Compound & Space group & Case & observed & Method & Result \\
\hline
ZnTl2Se4 & I-4 & - & - & r²SCAN & theoretical E$_{gap}$ 0.60 eV \\
LiNbRhTl & F$\bar{4}$3m & - & - & PBEsol & formation energy from the elements -0.19 eV per atom \\
RbIn4I5 & I4/m & +0.75% biaxial strain in the (001) plane & - & PBEsol & theoretical direct band gap 1.495 eV \\
MgTiO$_3$ perovskite & Pnma & - & MgTiO3 (geikelite, R-3): formation enthalpy = -1572.8 kJ/mol (298.15 K) & HSE06 & formation energy from the elements -3.02 eV per atom \\